Calculations on InCs2Cl5 [I4mm] with r2SCAN+D4 yield an electron effective mass m* of 0.66 m₀. Calculations on InSb3STe3Se2 [Cm] with optB88-vdW yield an electron effective mass m* of 0.20 m₀. Calculations on ReBaF6 [R-3] with PBEsol (remark: doubtful) yield an electron effective mass m* of 3.44 m₀. Calculations on CsAsS2 [Cm] with PBEsol yield an electron effective mass m* of 0.21 m₀. With PBEsol, we obtain for zinc metavanadate (ZnV2O6) [Amm2] an electron effective mass m* of 1.55 m₀. With PBEsol, we obtain for MgBa2S3 [P-3m1] an electron effective mass m* of 0.43 m₀. With PBEsol, we obtain for Al2AsSb [I-42d] (remark: doubtful) an electron effective mass m* of 0.32 m₀. With rSCAN, we obtain for PtHfSi [F-43m] an electron effective mass m* of 1.05 m₀.